Computed values

crystal	space group	functional	result
barium nickel phosphide (BaNi2P4)	Fddd, No. 70	r2SCAN	interband ε_2 at 0.5 eV 40; interband ε_2 at 0.75 eV 25; interband ε_2 at 1 eV 20; interband ε_2 at 1.25 eV 15; interband ε_2 at 1.5 eV 12; interband ε_2 at 2 eV 13
AgPtAsO6	P-31c	r2SCAN	Fermi-level DOS projected onto Ag 4d orbitals (per eV per Ag atom) 0.67; Fermi-level DOS projected onto Pt 5d orbitals (per eV per Pt atom) 0.35; Fermi-level DOS projected onto As 4s orbitals (per eV per As atom) 0.005; Fermi-level DOS projected onto As 4p orbitals (per eV per As atom) 0.022; Fermi-level DOS projected onto O 2p orbitals (per eV per O atom) 0.23
lithium calcium vanadium nitride (Li3CaVN3)	R-3, No. 148	r2SCAN	energy spacing of the two uppermost valence bands 0.12 eV
barium copper silicide (BaCu3Si2)	C2/m, No. 12	r2SCAN	interband ε_2 at 3 eV 11; interband ε_2 at 5 eV 7.2
BaTe5	Cmmm	r2SCAN+rVV10	ρλ along the worst axis 43.4 ×10⁻¹⁶ Ω m²
thallium iron fluoride (Tl2FeF5)	P4/mmm, No. 123	r2SCAN+U	valence-band hole effective mass within the ab plane 2.2 m_0; m_h* (∥ c) 0.52 m_0
intermetallic MgHf	P4/nmm, No. 129	r2SCAN	Fermi-level DOS projected onto Hf 5d orbitals (per eV per Hf atom) 0.50
nickel cobalt plutonium oxide (NiCoPuO6)	P-31c, No. 163	r2SCAN+U	V/N 10.7 Å3/atom